DFT results

Crystal & Space group & System & Theory & Remark & Result \\
\hline
Ta2Re3W2 & Cm & - & HSE06 & - & atomic volume 16 Å³ per atom \\
orthorhombic CoIr₂Cu₃Al₃ & Fmm2 & - & PBEsol & - & theoretical band gap Eg 0.0 eV \\
Sc6MgZnO2 & Fm-3m & - & r2SCAN+D3(BJ) & - & density of electronic states g(E) within roughly 0.4 eV on either side of the Fermi level 0.491 states/eV per atom; ΔE_mix vs. Pm3̄m Sc₃ZnO and Pm3̄m Sc₃MgO 11.79 meV per atom \\
tetragonal ScPd₂Ni & P4/mmm & - & r2SCAN & doubtful: it includes the strain energy of another functional's geometry & formation energy from the elements -0.7 eV atom⁻¹ \\
monoclinic ordered Mg₀.₂₅Cd₀.₂₅Zn₀.₅Se & Cm & (010)-oriented surface, 4.1 Å thick & HISS & - & theoretical smallest valence-to-conduction band gap at the same k-point 3.716 eV \\
orthorhombic ZrV₃Co₂ & Fmm2 & - & r2SCAN & - & D_calc 7.255 g/cc; ⟨dNN⟩ 2.442 Å; unit-cell edge length a 4.967 Å; b-axis lattice constant 8.354 Å; unit-cell edge length c 7.985 Å; mean nearest-neighbour (NN) distance of vanadium for a coordination number of 15 2.873 Å \\
tetragonal La₂Rh₄InSn₃ & P4̄m2 & In_Sn (q = 0) (5-fold site), 30 atoms/cell & HSE12 & - & density of electronic states g(E) within roughly 0.4 eV on either side of the Fermi level 0.479 states/eV per atom \\
Th2N2S & P-3m1 & (11-20) surface, 12.0 Å film & r2SCAN & - & conduction band minimum below the vacuum level 1.9 eV \\
NiCu2Al2 & - & (010) film, about 7 Å thick ({001} on the underlying tetragonal axes), with Ga for the outermost Al & r2SCAN & - & density of electronic states g(E) within roughly 0.2 eV on either side of the Fermi level 0.363 states/eV per atom \\
CsLiMnTe2 & I-4m2 & Ga substituting for Mn, 1 in 5 & r2SCAN & not the ground state & net magnetic moment of the simulation cell (spin only) 19 μB; maximum atom-resolved spin moment 4.491 μB \\
monoclinic Cu₂HgSiS₂Se₂ & C2 & substitutional vanadium on the silicon site, substitution level 1/4 & r2SCAN & - & substitution energy E_sub -0.5 eV \\
tetragonal KAuH₃ & I4/mmm & Zn_Au (4-fold site), substitution level 1/8 & r2SCAN & doubtful & net magnetic moment of the simulation cell (spin only) 0.333 μB; maximum atom-resolved spin moment 0.055 μB \\
VNbO4 & C2/m & (110) surface, 3.7 Å film & r2SCAN+D3(BJ)-ATM & - & conduction band minimum below the vacuum level 4.4 eV \\
orthorhombic Nb₃AlC & Cmcm & - & r2SCAN & - & D_calc 7.022 g/cc; ⟨dNN⟩ 2.296 Å; unit-cell edge length a 3.245 Å; b-axis lattice constant 10.87 Å; unit-cell edge length c 8.517 Å; mean nearest-neighbour (NN) distance of aluminum for a coordination number of 8 2.740 Å \\
orthorhombic TiMnO₄ & Cccm & Hᵢ (q = 0), 36 atoms/cell & r2SCAN & - & theoretical width of the largest electronic gap close to EF 0.796 eV; theoretical energy separation between the highest filled and lowest empty states 0.000 eV \\
laitakarite (Bi₄Se₃) & - & Rh_Bi (6-fold site), substitution level 1/16 & r2SCAN+D3(BJ) & - & theoretical energy separation between the highest filled and lowest empty states 0.018 eV \\
monoclinic YSi & P2₁/m & - & r2SCAN+SOC & - & density of electronic states g(E) within roughly 0.4 eV on either side of the Fermi level 0.492 states/eV per atom \\
tetragonal CaIrAl₄Si₂ & P4/mmm & - & SG4 & - & density of electronic states g(E) within roughly 0.4 eV on either side of the Fermi level 0.224 states/eV per atom \\
In6PSb5 & C2/m & (110) surface, 7.9 Å film & PBEsol & - & E_vac − E_VBM 4.3 eV \\
MnFeSn4 & I422 & Cd substituting for Mn, 1 in 4 & PET-OMat-S (machine-learned potential) & - & substitution energy E_sub 1.1 eV \\
orthorhombic ordered BaIn₀.₅Ga₁.₅ & Fmmm & V_In (q = 0), 24 atoms/cell & TASK & - & density of electronic states g(E) within roughly 0.4 eV on either side of the Fermi level 0.435 states/eV per atom \\
orthorhombic ordered In₀.₄Ga₀.₆As₀.₂Sb₀.₈ & Imm2 & (010)-oriented surface, 8.8 Å thick & HISS & - & theoretical smallest valence-to-conduction band gap at the same k-point 1.042 eV \\
monoclinic SrYAuSe₃ & P2₁/m & (010)-oriented surface, 4.1 Å thick & GAM & doubtful: it includes the strain energy of another functional's geometry & E_surf 0.3 J m⁻² \\
orthorhombic Zr₅In & Cmmm & (010)-oriented surface, 20.4 Å thick & vdW-DF3-opt2 & - & density of electronic states g(E) within roughly 0.2 eV on either side of the Fermi level 1.374 states/eV per atom \\